We ran DFT-r2SCAN on CaHgOS (space group P6_3mc) (biaxially strained by -1.6% in the (0001) plane) and found that its relative change in the (0001) interplanar spacing is 1.484 %.